{"compound": "TaFeGe", "space_group": "P-62m", "system": "Al_Ge (next to 6 Fe and 3 Ta), 16.7% Al", "method": "DFT (PBEsol)", "density of states within about 0.4 eV of the Fermi level [states/eV per atom]": 0.569, "spin polarisation near the Fermi level [%]": -1.95, "net spin moment of the cell [μB]": 8.096, "largest spin moment on one atom [μB]": 1.360}
{"compound": "Ta3MoZn8", "space_group": "P3m1", "system": "Ga substituting for Zn (site 1 of 4), 1 in 24", "method": "HISS", "density of states within about 0.4 eV of the Fermi level [states/eV per atom]": 0.253}
{"compound": "Zr5Sn3N", "space_group": "P63/mcm", "system": "neutral Zr interstitial, 36-atom cell", "method": "v2-sregTM", "density of states within about 0.4 eV of the Fermi level [states/eV per atom]": 0.527}
{"compound": "Zr8NO3", "space_group": "C2/m", "system": "v_Zr^{0} (site 2 of 3), 36-atom cell", "method": "r2SCAN+D3(BJ)-ATM", "density of states within about 0.4 eV of the Fermi level [states/eV per atom]": 0.496}
{"compound": "TiAl7", "space_group": "Fm-3m", "system": "v_Al^{0} (next to 10 Al and 2 Ti), 32-atom cell", "method": "hybrid DFT (HSE06)", "density of states within about 0.4 eV of the Fermi level [states/eV per atom]": 0.484}
{"compound": "BaCaGa2Si2", "space_group": "P6_3/mmc", "system": "Si_Ga^{0}, 36-atom cell", "method": "HSEsol", "density of states within about 0.4 eV of the Fermi level [states/eV per atom]": 0.309}
{"compound": "TiMo5Al2", "space_group": "R-3m", "system": "neutral Al vacancy, 32-atom cell", "method": "DFT (PBEsol)", "density of states within about 0.4 eV of the Fermi level [states/eV per atom]": 0.785}
{"compound": "SrMo15", "space_group": "R-3m", "system": "far pair", "method": "OFR2", "density of states within about 0.4 eV of the Fermi level [states/eV per atom]": 0.659}